First-principles data

When V2TaMoP4 in P-6m2 is calculated with GGA-PBE, the enthalpy of formation is -0.81 eV per atom.
When Ag2TeO3 in C2/m (-1% uniaxial strain along [100]) is calculated with GGA-PBEsol, the d$_{max}$ from Ag to its first coordination shell is 2.435 Å and the mean transverse normal strain is 0.379 %.